Simulation summary

the intermediate in the aqueous cleavage of the Si-C bond of Si(OH)3-CH(SiH3)2 (a cluster model of SiC or SiCO) by OH⁻, 3 further explicit waters, etchant at 1 mol/L, associative path; at this point: adduct by ωB97M-V/SMD//B3LYP-D4 -> Si-C Wiberg bond order (bond to the leaving group) 0.68, intrinsic atomic orbital charge on the central Si 1.77 e, intrinsic atomic orbital charge on the leaving C -1.29 e
first transition state in the aqueous cleavage of the Si-C bond of Si(OH)3-CH3 (a cluster model of a low-k organosilicate) by water, 3 further explicit waters, in pure water, associative path; at this point: Si-O forms and 2 H transfers by ωB97M-V/SMD//B3LYP-D4 -> Si-C Wiberg bond order (bond to the leaving group) 0.77, intrinsic atomic orbital charge on the central Si 1.77 e, intrinsic atomic orbital charge on the leaving C -0.92 e, Si-O Wiberg bond order (forming bond) 0.47
first transition state in the aqueous cleavage of the Si-C bond of Si(OH)3-CH2SiH3 (a cluster model of SiC or SiCO) by water, 4 further explicit waters, in pure water, associative path; at this point: Si-O forms and 2 H transfers by ωB97M-V/SMD//B3LYP-D4 -> Si-C Wiberg bond order (bond to the leaving group) 0.73, intrinsic atomic orbital charge on the central Si 1.76 e, intrinsic atomic orbital charge on the leaving C -1.11 e, Si-O Wiberg bond order (forming bond) 0.49
first transition state in the aqueous cleavage of the Si-C bond of SiF3-CH3 (a cluster model of a low-k organosilicate) by HF, 2 further explicit waters, etchant at 1 mol/L, associative path; at this point: Si-F forms and H transfer by ωB97M-V/SMD//B3LYP-D4 -> Si-C Wiberg bond order (bond to the leaving group) 0.84, intrinsic atomic orbital charge on the central Si 1.97 e, intrinsic atomic orbital charge on the leaving C -0.94 e, Si-F Wiberg bond order (forming bond) 0.20
first transition state in the aqueous cleavage of the Si-C bond of Si(OH)3-CH2NH2 (a cluster model of a low-k film, as made or after a plasma) by HF2⁻, 3 further explicit waters, etchant at 1 mol/L, associative path; at this point: Si-F forms by ωB97M-V/SMD//B3LYP-D4 -> Si-C Wiberg bond order (bond to the leaving group) 0.72, intrinsic atomic orbital charge on the central Si 1.81 e, intrinsic atomic orbital charge on the leaving C -0.58 e, Si-F Wiberg bond order (forming bond) 0.20
first transition state in the aqueous cleavage of the Si-C bond of Si(OH)3-CH2OH (a cluster model of a low-k film, as made or after a plasma) by F⁻, 3 further explicit waters, etchant at 1 mol/L, associative path; at this point: Si-F forms by ωB97M-V/SMD//B3LYP-D4 -> Si-C Wiberg bond order (bond to the leaving group) 0.74, intrinsic atomic orbital charge on the central Si 1.79 e, intrinsic atomic orbital charge on the leaving C -0.48 e, Si-F Wiberg bond order (forming bond) 0.23
first transition state in the aqueous cleavage of the Si-C bond of SiF3-CH(SiH3)2 (a cluster model of SiC or SiCO) by HF, 3 further explicit waters, etchant at 1 mol/L, associative path; at this point: Si-F forms and H transfer by ωB97M-V/SMD//B3LYP-D4 -> Si-C Wiberg bond order (bond to the leaving group) 0.81, intrinsic atomic orbital charge on the central Si 1.99 e, intrinsic atomic orbital charge on the leaving C -1.32 e, Si-F Wiberg bond order (forming bond) 0.14
second transition state in the aqueous cleavage of the Si-C bond of Si(CH2SiH3)2(OH)-CH2SiH3 (a cluster model of SiC or SiCO) by F⁻, 3 further explicit waters, etchant at 1 mol/L, associative path; at this point: Si-C breaks and H transfer by ωB97M-V/SMD//B3LYP-D4 -> Si-C Wiberg bond order (bond to the leaving group) 0.17, intrinsic atomic orbital charge on the central Si 1.70 e, intrinsic atomic orbital charge on the leaving C -1.20 e
first transition state in the aqueous cleavage of the Si-C bond of Si(NH2)3-CH2SiH3 (a cluster model of SiCN) by acid hydrolysis with H3O⁺, 3 further explicit waters, etchant at 1 mol/L, associative path; at this point: Si-O forms and 2 H transfers by ωB97M-V/SMD//B3LYP-D4 -> Si-C Wiberg bond order (bond to the leaving group) 0.79, intrinsic atomic orbital charge on the central Si 1.67 e, intrinsic atomic orbital charge on the leaving C -1.11 e, Si-O Wiberg bond order (forming bond) 0.38
the intermediate in the aqueous cleavage of the Si-C bond of Si(OH)3-CH=CH2 (a cluster model of a low-k film, as made or after a plasma) by OH⁻, 3 further explicit waters, etchant at 1 mol/L, associative path; at this point: adduct by ωB97M-V/SMD//B3LYP-D4 -> Si-C Wiberg bond order (bond to the leaving group) 0.73, intrinsic atomic orbital charge on the central Si 1.75 e, intrinsic atomic orbital charge on the leaving C -0.59 e
second transition state in the aqueous oxidation of the Si-C bond of Si(OH)3-CH3 (a cluster model of a low-k organosilicate) by H2O2 with F⁻, 3 further explicit waters, etchant at 1 mol/L, its parts already together, multistep oxidation; at this point: C-O forms, Si-C breaks, O-O breaks and H transfer by ωB97M-V/SMD//B3LYP-D4 (remark: probably too high, as this functional overestimates saddles with a long O-O bond) -> Si-C Wiberg bond order (bond to the leaving group) 0.46, intrinsic atomic orbital charge on the central Si 1.82 e, intrinsic atomic orbital charge on the leaving C -0.77 e
second transition state in the aqueous oxidation of the Si-C bond of Si(OH)3-CH3 (a cluster model of a low-k organosilicate) by H2SO5, 3 further explicit waters, etchant at 1 mol/L, its parts already together, multistep oxidation; at this point: C-O forms, Si-C breaks, O-O breaks and 2 H transfers by ωB97M-V/SMD//B3LYP-D4 (remark: probably too high, as this functional overestimates saddles with a long O-O bond) -> Si-C Wiberg bond order (bond to the leaving group) 0.52, intrinsic atomic orbital charge on the central Si 1.82 e, intrinsic atomic orbital charge on the leaving C -0.81 e
second transition state in the aqueous cleavage of the Si-C bond of SiF3-CH2CH2SiH3 (a cluster model of SiC or SiCO) by water, 3 further explicit waters, in pure water, associative path; at this point: Si-C breaks and 3 H transfers by ωB97M-V/SMD//B3LYP-D4 -> Si-C Wiberg bond order (bond to the leaving group) 0.43, intrinsic atomic orbital charge on the central Si 1.98 e, intrinsic atomic orbital charge on the leaving C -0.68 e
first transition state in the aqueous cleavage of the Si-C bond of Si(OH)3-CH2SiH3 (a cluster model of SiC or SiCO) by HF2⁻, no further explicit waters, etchant at 1 mol/L, associative path; at this point: Si-F forms by ωB97M-V/SMD//B3LYP-D4 -> Si-C Wiberg bond order (bond to the leaving group) 0.75, intrinsic atomic orbital charge on the central Si 1.81 e, intrinsic atomic orbital charge on the leaving C -1.12 e, Si-F Wiberg bond order (forming bond) 0.22
first transition state in the aqueous cleavage of the Si-C bond of Si(OH)3-CH2SiH3 (a cluster model of SiC or SiCO) by acid hydrolysis with H3O⁺, 4 further explicit waters, etchant at 1 mol/L, direct path with no adduct; at this point: H transfer by ωB97M-V/SMD//B3LYP-D4 -> Si-C Wiberg bond order (bond to the leaving group) 0.54, intrinsic atomic orbital charge on the central Si 1.92 e, intrinsic atomic orbital charge on the leaving C -1.14 e
first transition state in the aqueous cleavage of the Si-C bond of Si(OH)F2-CH3 (a cluster model of a low-k organosilicate) by F⁻, 3 further explicit waters, etchant at 1 mol/L, associative path; at this point: Si-F forms by ωB97M-V/SMD//B3LYP-D4 -> Si-C Wiberg bond order (bond to the leaving group) 0.80, intrinsic atomic orbital charge on the central Si 1.92 e, intrinsic atomic orbital charge on the leaving C -0.94 e, Si-F Wiberg bond order (forming bond) 0.18